Calculated properties

Task: estimate the transition-state theory on CCSD(T)//PBE0-D3(BJ) result for the gas-phase reaction Rh(EtCp)(cod) + H2 → RhH(cod) + EtCpH (cod: 1,5-cyclooctadiene) (remark: not checked against measurements; the saddle lies below the separated products; oxidative addition wasn't searched).
Answer: log10 of the rate per molecule in s⁻¹ under 100 Pa of the co-reactant (200 °C) -14.9, log10 of the rate per molecule in s⁻¹ under 100 Pa of the co-reactant (300 °C) -11.6 and log10 of the rate per molecule in s⁻¹ under 100 Pa of the co-reactant (400 °C) -9.3

Q: What does transition-state theory on PBE0-D3(BJ) give for the gas-phase reaction SiH2Me2 + NH3 → SiHMe2(NH2) + H2 (remark: not checked against measurements; the barrier from the reactants' complex may be much higher)?
A: The log10 of the rate per molecule in s⁻¹ under 100 Pa of the co-reactant (200 °C) is -14.3, the log10 of the rate per molecule in s⁻¹ under 100 Pa of the co-reactant (300 °C) is -11.3 and the log10 of the rate per molecule in s⁻¹ under 100 Pa of the co-reactant (400 °C) is -9.2.

Task: estimate the transition-state theory on CCSD(T)//PBE0-D3(BJ) result for the gas-phase reaction GeI4 + H2S → GeI3(SH) + HI (remark: not checked against measurements; the barrier from the reactants' complex may be much higher).
Answer: log10 of the rate per molecule in s⁻¹ under 100 Pa of the co-reactant (200 °C) -12.4, log10 of the rate per molecule in s⁻¹ under 100 Pa of the co-reactant (300 °C) -9.6 and log10 of the rate per molecule in s⁻¹ under 100 Pa of the co-reactant (400 °C) -7.7

Task: estimate the transition-state theory on ωB97M(2)//PBE0-D3(BJ) result for the gas-phase reaction Sb(OEt)3 + H2O → Sb(OH)(OEt)2 + EtOH (remark: not checked against measurements; the barrier from the reactants' complex may be much higher).
Answer: log10 of the rate per molecule in s⁻¹ under 100 Pa of the co-reactant (200 °C) -3.4, log10 of the rate per molecule in s⁻¹ under 100 Pa of the co-reactant (300 °C) -2.5 and log10 of the rate per molecule in s⁻¹ under 100 Pa of the co-reactant (400 °C) -1.9

Q: What does transition-state theory on ωB97M(2)//PBE0-D3(BJ) give for the gas-phase reaction B(NEtMe)3 + NH3 → B(NH2)(NEtMe)2 + HNEtMe (remark: not checked against measurements; the barrier from the reactants' complex may be much higher)?
A: The log10 of the rate per molecule in s⁻¹ under 100 Pa of the co-reactant (200 °C) is -11.6, the log10 of the rate per molecule in s⁻¹ under 100 Pa of the co-reactant (300 °C) is -9.1 and the log10 of the rate per molecule in s⁻¹ under 100 Pa of the co-reactant (400 °C) is -7.4.

Task: estimate the transition-state theory on ωB97M-V//PBE0-D3(BJ) result for the gas-phase reaction Bi(OMe)3 + NH3 → Bi(NH2)(OMe)2 + MeOH (remark: not checked against measurements; the barrier from the reactants' complex may be much higher).
Answer: log10 of the rate per molecule in s⁻¹ under 100 Pa of the co-reactant (200 °C) -1.7, log10 of the rate per molecule in s⁻¹ under 100 Pa of the co-reactant (300 °C) -1.0 and log10 of the rate per molecule in s⁻¹ under 100 Pa of the co-reactant (400 °C) -0.5

Task: estimate the transition-state theory on ωB97M-V//PBE0-D3(BJ) result for the gas-phase reaction RuCp(allyl)(CO) + H2 → Ru(allyl)H(CO) + CpH (remark: not checked against measurements; the saddle lies below the separated products; oxidative addition wasn't searched).
Answer: log10 of the rate per molecule in s⁻¹ under 100 Pa of the co-reactant (200 °C) -18.4, log10 of the rate per molecule in s⁻¹ under 100 Pa of the co-reactant (300 °C) -14.4 and log10 of the rate per molecule in s⁻¹ under 100 Pa of the co-reactant (400 °C) -11.5

Q: What does transition-state theory on CCSD(T)//PBE0-D3(BJ) give for the gas-phase reaction SiMe3(NEt2) + H2O → SiMe2(NEt2)(OH) + CH4 (remark: not checked against measurements; the barrier from the reactants' complex may be much higher)?
A: The log10 of the rate per molecule in s⁻¹ under 100 Pa of the co-reactant (200 °C) is -20.1, the log10 of the rate per molecule in s⁻¹ under 100 Pa of the co-reactant (300 °C) is -16.4 and the log10 of the rate per molecule in s⁻¹ under 100 Pa of the co-reactant (400 °C) is -13.7.

Q: What does transition-state theory on ωB97M-V//PBE0-D3(BJ) give for the gas-phase reaction SnMe4 + NH3 → SnMe3(NH2) + CH4 (remark: not checked against measurements; the barrier from the reactants' complex may be much higher)?
A: The log10 of the rate per molecule in s⁻¹ under 100 Pa of the co-reactant (200 °C) is -15.9, the log10 of the rate per molecule in s⁻¹ under 100 Pa of the co-reactant (300 °C) is -12.5 and the log10 of the rate per molecule in s⁻¹ under 100 Pa of the co-reactant (400 °C) is -10.1.

Q: What does transition-state theory on r2SCAN-D4//PBE0-D3(BJ) give for the gas-phase reaction AsH3 + H2O → AsH2(OH) + H2 (remark: not checked against measurements; the barrier from the reactants' complex may be much higher)?
A: The log10 of the rate per molecule in s⁻¹ under 100 Pa of the co-reactant (200 °C) is -22.0, the log10 of the rate per molecule in s⁻¹ under 100 Pa of the co-reactant (300 °C) is -17.6 and the log10 of the rate per molecule in s⁻¹ under 100 Pa of the co-reactant (400 °C) is -14.4.

Task: estimate the transition-state theory on CCSD(T)//PBE0-D3(BJ) result for the gas-phase reaction CoCl2 + H2 → CoHCl + HCl (remark: not checked against measurements; the saddle lies below the separated products; the program warned about an electronic state; oxidative addition wasn't searched).
Answer: log10 of the rate per molecule in s⁻¹ under 100 Pa of the co-reactant (200 °C) -9.2, log10 of the rate per molecule in s⁻¹ under 100 Pa of the co-reactant (300 °C) -6.6 and log10 of the rate per molecule in s⁻¹ under 100 Pa of the co-reactant (400 °C) -4.8

Q: What does transition-state theory on PBE0-D3(BJ)//ωB97M-V give for the gas-phase reaction Fe(acac)2 + H2O → Fe(OH)(acac) + Hacac (acac: acetylacetonato) (remark: not checked against measurements; the saddle lies below the separated products; the barrier from the reactants' complex may be much higher)?
A: The log10 of the rate per molecule in s⁻¹ under 100 Pa of the co-reactant (200 °C) is -1.1, the log10 of the rate per molecule in s⁻¹ under 100 Pa of the co-reactant (300 °C) is 0.8 and the log10 of the rate per molecule in s⁻¹ under 100 Pa of the co-reactant (400 °C) is 1.7.

Q: What does transition-state theory on PBE0-D3(BJ) give for the gas-phase reaction Ir(thd)(chd) + H2 → IrH(chd) + Hthd (chd: 1,3-cyclohexadiene, thd: 2,2,6,6-tetramethyl-3,5-heptanedionato) (remark: not checked against measurements; the saddle lies below the separated products; oxidative addition wasn't searched)?
A: The log10 of the rate per molecule in s⁻¹ under 100 Pa of the co-reactant (200 °C) is -5.6, the log10 of the rate per molecule in s⁻¹ under 100 Pa of the co-reactant (300 °C) is -3.8 and the log10 of the rate per molecule in s⁻¹ under 100 Pa of the co-reactant (400 °C) is -2.6.